Calculated properties

1. ZnCo2Ga (Fm-3m): AM05 (remark: without LO-TO splitting) top zone-centre optical mode 270 1/cm
2. ScTi (P-3m1), 4:4 superlattice: LDA electronic DOS in a window of about ±0.4 eV centered on the Fermi energy 1.470 states/eV per atom, highest spin moment of any atom 0.000 μ_B
3. Ba2TaSnO6 (P4/mmm): MACE-MPA-0 (machine-learned potential) min. optical phonon freq. at Γ (imag. as negative) -57.82 1/cm
4. Ca2ScTaO6 (P4/mmm): HSE06 D_calc 5.178 g/cm3, mean nearest-neighbor separation 2.137 Å, length of lattice vector a 5.674 Å, lattice parameter c 4.005 Å, avg. NN distance at the Ca site (12 neighbors) 2.836 Å
5. ZnInAlSe2S2 (C2): LDA (remark: doubtful: it includes the strain energy of another functional's geometry) energy of mixing ΔE_mix (reference states: ZnInAlS4 and ZnInAlSe4, both in space group I-4) 3.574 meV per atom
6. chalcopyrite InGaSb2: PBEsol bulk modulus B 47 GPa
7. GaAlTeS (P3m1), -0.8% equibiaxial strain in (0001): PET-OMAD-S+D3(BJ) (machine-learned potential) elastic strain energy 0.941 meV per atom, mean in-plane stress (negative in compression) -0.817 GPa
8. Ni5Ag (Cmmm): PET-OMat-S (machine-learned potential) (remark: without LO-TO splitting) top zone-centre optical mode 266 1/cm
9. MgPb3Sn2Se6 (C2/m), at 4 GPa: PBE0 (remark: doubtful: the k-mesh, or the interpolation on it, may be too coarse) calculated E_g (direct) 0.733 eV
10. Ir2PdZn3 (Cmmm): HSE06 volume per atom 13.7 Å^3/atom
11. ScCuSe2 (C2/m): PET-OMat-S+D3(BJ) (machine-learned potential) volume per atom 19.8 Å^3/atom
12. AgCuHgSiS4 (I-4): r2SCAN length of lattice vector a 5.574 Å, lattice parameter c 10.65 Å, D_calc 5.300 g/cm3, mean nearest-neighbor separation 2.268 Å